DFT results

SiO₂/Si(110) stack, Si atom (bonded to 4 Si at 2.37 to 2.54 Å; 1.4 Å from the defect's centre; 0.3 Å into the Si from the interface) at an O vacancy (charge 0; 0.9 Å into the amorphous SiO2 from the interface) in a stack by r2SCAN ΔSCF on HSE06 geometries (remark: atoms' shifts narrowly missed their lab check; one small model of the interface; the frozen core made Si's shifts 12% too large in test molecules) → Si 2p core-level shift relative to the same atom in the defect-free structure -0.63 eV